First-principles data

Compound & Symmetry & Theory & Magnetic moment per atom [μ_B/atom] \\
\hline
KBaNb2O5F & P4/mmm & DFT-r2SCAN & 0.00 \\
ReTa4C4 & I4/m & DFT-r2SCAN & 0.00 \\
Ga24La6Sb29 & P-3m1 & DFT-PBEsol & 0.00 \\
Zr2Hf2C3Cl2 & P-3m1 & r2SCAN+D4 & 0.00 \\
AlGa2Ru & P42nm & DFT-r2SCAN & 0.00 \\
platinum(IV) selenide & R-3m & HSE06+D3 & 0.00 \\
W3O8 & Pbam & DFT-r2SCAN & 0.00 \\
Ac2Cd3Al5 & P-4m2 & DFT-r2SCAN & 0.00 \\
BeZnTe2 & I-42d & DFT-HSE06 & 0.00 \\
Sn2Cu3KO6 & C2/m & DFT-r2SCAN & 0.00 \\
NbZrN2 & I41/amd & DFT-r2SCAN & 0.00 \\
Be4TaHf3Ge4 & P-3m1 & DFT-r2SCAN & 0.00 \\